Calculated properties

WPt8 (I4/mmm, tetragonal)
functional: EAM (force field)
remark: without LO-TO splitting
top optical phonon: 149 cm-1

AlP (P4_2/mnm, tetragonal)
functional: PBEsol on HSE06 bands with spin–orbit coupling
hole mobility at 300 K (in the basal plane): 161.4 cm²/(V s)
hole mobility at 300 K (along c): 66.37 cm²/(V s)
hole mobility at 300 K (in the strained plane, on average): 113.9 cm²/(V s)
hole mobility at 300 K (normal to the strained plane): 161.4 cm²/(V s)

RbNa2H3 (Immm), on the lattice of CsNa2H3
functional: r2SCAN
mean distance to the nearest neighbour: 2.442 Å
mean distance from the Rb site to its 8 nearest neighbours: 3.237 Å

PbMg2H6 (P4/mmm, tetragonal)
functional: HSE06
energy of formation: 0.1 eV/atom

K2NiF4-type Ca2SiO4, applied [001]–[100] shear of +4.5%
functional: vdW-DF3-opt1
remark: without LO-TO splitting
top optical phonon: 743 cm-1

Pb4CGe3 (P-4m2, tetragonal), -3% (001) biaxial strain
functional: LDA
density of states within about 0.2 eV of the Fermi level: 0.230 states/eV per atom

CdRhNiPb (F-43m, cubic)
functional: LDA
volume: 16 Å³/atom

VTaC2 (R-3m, rhombohedral)
functional: PBEsol
density of states within about 0.2 eV of the Fermi level: 0.403 states/eV per atom
mean Fermi velocity: 4.957 10⁵ m/s
Drude plasma energy (mean over directions): 5.423 eV
Drude plasma energy (in the basal plane): 5.638 eV
Drude plasma energy (along c): 4.965 eV
resistivity times mean free path, ρλ (mean over directions): 9.209 10⁻¹⁶ Ω m²

ZrW2C (P63/mmc)
functional: PET-OMat-S (machine-learned potential)
shear modulus (Hill average): 66.43 GPa
Young's modulus (Hill average): 179.2 GPa
elastic constant C11: 314.8 GPa
elastic constant C12: 147.6 GPa
elastic constant C13: 121.7 GPa
elastic constant C33: 363.7 GPa

NbV5N3 (Cm)
functional: PET-OMat-S (machine-learned potential)
energy of formation: -1.0 eV/atom

FeB (Cmcm, orthorhombic)
functional: vdW-DF2
energy of formation: -0.2 eV/atom
experiment: FeB (Pnma): formation enthalpy = -17 kcal/mol (298 K)

LiMgZrAu (F-43m)
functional: PBEsol
elastic constant C44: 81.23 GPa
Poisson's ratio (Hill average): 0.242
longitudinal speed of sound in a polycrystal: 4.764 km/s
transverse speed of sound in a polycrystal: 2.780 km/s
elastic Debye temperature: 353.9 K

hexagonal Ge2Bi2Te5 (P-3m1)
functional: r²SCAN+rVV10
remark: without LO-TO splitting
top optical phonon: 161 cm-1

γ-CuBr (F-43m, cubic), external pressure of 1.5 GPa
functional: MS0
calculated smallest direct gap: 0.900 eV
experiment: CuBr (zincblende, F-43m) at ambient pressure: band gap = 2.98 eV

Ge4Sn2S4TeSe (Cm)
functional: PBEsol
mean distance from Se to its 3 nearest neighbours: 2.655 Å
mean distance from Te to its 3 nearest neighbours: 2.811 Å

ordered BaZnSi0.5Ge0.5 (P-6m2, hexagonal)
functional: PET-MAD-S 1.6 (machine-learned potential)
lowest optical phonon at the zone centre (negative if imaginary): 69.01 cm⁻¹

WTaNb2C2 (P3m1, trigonal)
functional: HSE06
density of states within about 0.2 eV of the Fermi level: 0.273 states/eV per atom

Ta4Nb4NiPd3 (I4mm, tetragonal)
functional: r2SCAN
lowest optical phonon at the zone centre (negative if imaginary): 60.10 cm⁻¹

La2CdCu (P4/mmm, tetragonal)
functional: HSE06
density of states within about 0.2 eV of the Fermi level: 0.879 states/eV per atom
mean Fermi velocity: 3.677 10⁵ m/s
shear modulus (Hill average): 19.85 GPa
Young's modulus (Hill average): 52.12 GPa
elastic constant C11: 64.59 GPa
elastic constant C12: 40.60 GPa

SrMgAsO4F (C2/c, monoclinic)
functional: r2SCAN
remark: doubtful
hole mass (harmonic mean over directions): 4.311 m_e

K2PdS2 (Cmc2_1, orthorhombic)
functional: N12
energy of formation: -0.8 eV/atom

Mn2CoIn (P4mm, tetragonal)
functional: PBEsol
remark: doubtful
energy of formation: 0.1 eV/atom

Na2HfWO6 (R-3)
functional: PBEsol
remark: without LO-TO splitting
top optical phonon: 923 cm-1

YScGe2O7 (C2), -2.4% biaxial strain in the (001) plane, other dimensions held
functional: HSE06
remark: without LO-TO splitting
top optical phonon: 969 cm-1